Calculated properties

DFT (LDA) gives ordered Ga0.5Al0.5P0.5Sb0.5 (Pmm2, #25) a compression modulus of 71 GPa.
DFT (PBEsol) predicts that ordered CaCu2Te1.5Se0.5 (Cm, #8) (at 1.5 gigapascals) has a volume per atom of 21.4 Å³ per atom.
DFT (LDA) predicts that K2TaBiO6 (Fm-3m) has an elastic-constant Debye temperature TD of 541.3 K.
DFT (r2SCAN) gives Rb2NaInI4 (P2/m, #10) ((100) biaxial strain, ε = +0.75%) a longest center-to-vertex distance in the Rb coordination polyhedron of 3.744 Å and a perpendicular strain ε⊥ along the (100) normal of -0.908 %.